We ran DFT-r2SCAN on TiMnRh2 (Fm-3m) and found that its maximum atomic magnetic moment μ_max is 3.99 μ_B, its Js is 1.00 T, its magnitude of the spin polarization at the Fermi level is 25 % and its lowest energy among non-FM spin configurations, referenced to FM is 82.9 meV per magnetic atom.
We ran DFT-r2SCAN on B2 TiZn (Pm-3m) and found that its E_f is -0.23 eV per atom.
When hexagonal Lu2Os3Al (P63/mmc) is calculated with DFT-r2SCAN, the E_f is -0.48 eV per atom.
We ran r2SCAN+rVV10 on VOF2·H2O (Imm2) and found that its E_f is -2.13 eV per atom.
We ran DFT-PBE on hexagonal U2Al3C4 (P63/mmc) and found that its maximum atomic magnetic moment μ_max is 0.77 μ_B, its Js is 0.00 T, its magnitude of the spin polarization at the Fermi level is 0.0 % and its lowest energy among non-FM spin configurations, referenced to FM is -6 meV per magnetic atom.
When triclinic Ca2Fe3O7 (P-1) is calculated with DFT-r2SCAN, the mass per unit volume is 4.68 g cm⁻³, the formation energy with respect to competing phases is 53 meV/atom and the cohesive energy (E_coh) is 5.33 eV per atom.
When tetragonal SrHgF4 (I41/amd) is calculated with r2SCAN+rVV10, the shear modulus G is 15 GPa and the elastic modulus (E) is 44 GPa.
When orthorhombic Fr2ZrAs2 (Cmc21) is calculated with DFT-HSE06, the calculated electronic band gap is 0.58 eV.
We ran r2SCAN+rVV10 on monoclinic K2AgFeBr6 (P21/c) and found that its magnetization M is 0.00 Bohr magnetons per atom.
We ran DFT-r2SCAN on Ti2InB2 (P63/mmc) and found that its average volume per atom is 12.9 Å³ per atom.
We ran DFT-HSE06 on orthorhombic KRhF4 (Cmcm) and found that its calculated electronic band gap is 2.15 eV.
When cubic cobalt hexafluorozirconate (Fm-3m) is calculated with DFT-r2SCAN, the mass per unit volume is 3.34 g cm⁻³, the formation energy with respect to competing phases is 27 meV/atom and the cohesive energy (E_coh) is 5.30 eV per atom.
When trigonal CsPTeO6 (P312) is calculated with r2SCAN+rVV10, the mass per unit volume is 4.64 g cm⁻³, the formation energy with respect to competing phases is 121 meV/atom and the cohesive energy (E_coh) is 4.38 eV per atom.
We ran DFT-r2SCAN on orthorhombic CeZn6Al3 (Cmmm) and found that its E_f is -0.20 eV per atom.
We ran DFT-r2SCAN on hexagonal Li5SrO2N (P63/mmc) and found that its average volume per atom is 10.4 Å³ per atom.
We ran DFT-r2SCAN on hexagonal RbAu4In6 (P-6m2) and found that its magnetization M is 0.00 Bohr magnetons per atom.